Computed values

We ran vdW-DF3-opt2 on orthorhombic Ta3O8 (space group Pmma, orthorhombic) and found that its mean density of states in a window of roughly ±0.4 eV centred on E_F is 0.415 states/eV per atom. When SnSi4 (space group Imm2) is calculated with PBEsol, the bulk modulus B is 78 GPa.